With DFT (r2SCAN), we obtain for the $\mathrm{Na_{i}}$ defect in wurtzite AlN (remark: may include the filling of a band) a binding energy of a single interstitial Na atom of -7.61 eV and a voltage for inserting one sodium atom of -7.61 V. With r2SCAN+rVV10, we obtain for Ag2 In2 S3 Se1 (space group C2) a ρ$_{calc}$ of 5.15 g/cc, an energy above the lowest-energy combination of other phases of 7 meV/atom and a cohesive energy per atom of 3.48 eV per atom. Calculations on the (001) surface of BaHfN2 (space group P4/nmm) with DFT (r2SCAN) yield an ionization energy of 2.06 eV. With DFT (r2SCAN), we obtain for Ca3 Mo1 O6(110) (space group P2$_1$/c) a surface formation energy of 1.09 J/m^2. With a hydrogen-like model (on r2SCAN+rVV10's band mass), we obtain for the $\mathrm{Zr_{Bi}}$ defect in Bi2 Te3 (space group R-3m) (remark: a hydrogen-like estimate) an E$_C$ − E$_D$ (HSE06) of 0.00 eV and a HSE06 trap depth of the deepest defect level, relative to the nearest band edge of 0.00 eV. Calculations on α-ThSi2-type SrSi$_2$ with DFT (r2SCAN) yield an average formation energy E$_f$ for a vacancy set of 1.09 eV. With r2SCANh, we obtain for Mg1 O16 Se16 Zn31 (space group C2) a formation energy from the elements of -1.21 eV per atom. Calculations on Ca5ZnO6 (space group C2/m) with r2SCAN+rVV10 yield a modulus of rigidity (G) of 73 GPa and an E-modulus of 183 GPa.